Nd2O3(0001)/ZnO(0001)B heterostructure, coincidence cell 2 / r²SCAN+rVV10 with HSE06 band edges (remark: 4f levels left out) / valence band step from ZnO to Nd2O3: 0.549 eV / conduction band step from ZnO to Nd2O3: 3.30 eV